Simulation summary

Formula  Case  Functional  Remark  ν at 50% cumulative κ$_L$ [THz]  MFP below which phonons contribute 50% of the lattice thermal conductivity [nm]
3C-carborundum  P$_\text{C}$ center, defects of charge +1 at 1×10²⁰ cm⁻³, 300 K, single-mode relaxation time approximation, no scattering by free electrons or holes  r2SCAN + T-matrix and Boltzmann transport  this method missed its lab check on dopants that give free carriers; the defect's scattering is probably a little low; may not be converged in the phonon mesh  3.8  1000